Within r²SCAN, GaPSSe$_3$ (P1) is found to have a volume of 25.8 Å³ per atom.

Within DFT-LDA, YCuMnGe$_2$ (I$\bar{4}$m2) is found to have a density of states within about 0.2 eV of the Fermi level of 0.597 states/eV per atom, a spin polarisation near the Fermi level of -11.20 % and a largest spin moment on one atom of 2.498 μB.

As measured, BaZrO3 (Pm-3m) has a static permittivity of 43 (ceramic, at 1 MHz). BaZrO$_3$ (BZO) (R$\bar{3}$) was studied in r2SCAN+D3(BJ), where its static dielectric constant equals 14.6.

Within r²SCAN, Al$_2$Cu (Pmmm) is found to have a density of states within about 0.2 eV of the Fermi level of 0.284 states/eV per atom.